Crystal	Symmetry	Theory	Remark	ω_max(Γ) [1/cm]
PdNiTe4	C2/m	SevenNet-l3i5 (machine-learned potential)	without LO-TO splitting	198
Cs2GeCS	P-6m2	MACE-MPA-0 (machine-learned potential)	without LO-TO splitting	357
Co2PtAl	I4/mmm	PET-OMat-S (machine-learned potential)	without LO-TO splitting	292
MgSnCTe	R3m	PET-OMat-S (machine-learned potential)	without LO-TO splitting	486
W2MoGeSi5	Cm	PET-MAD-S 1.6 (machine-learned potential)	without LO-TO splitting	422
ordered W0.5Mo0.5N	P3m1	SevenNet-0 (machine-learned potential)	without LO-TO splitting	672
RbLaF4	R-3m	PET-MAD-S 1.6+D3(BJ) (machine-learned potential)	without LO-TO splitting	415
ScVGe4	F222	MACE-MPA-0 (machine-learned potential)	without LO-TO splitting	298
HfNbC2	P-6m2	SevenNet-l3i5 (machine-learned potential)	without LO-TO splitting	741
ordered In0.6Ga0.4P0.6As0.4	Imm2	DFT-PBEsol	without LO-TO splitting	338
ordered AlP0.5As0.5	R-3m	DFT-PBE	without LO-TO splitting	316
KGdOSe	R3m	DFT-PBE	without LO-TO splitting	316
ordered In0.4Ga0.4Al0.2P	R3m	MACE-MPA-0 (machine-learned potential)	without LO-TO splitting	423
WMoGe2Si2	P4mm	PET-OMAD-S (machine-learned potential)	without LO-TO splitting	367
Fe3Co2Pd	Cmmm	MACE-MPA-0 (machine-learned potential)	doubtful: it relaxed to a cell whose proportions differ from the given one's by over 8%; without LO-TO splitting	275
ordered Mg0.2Cd0.8S0.2Se0.8	Imm2	PET-OMAD-S (machine-learned potential)	without LO-TO splitting	324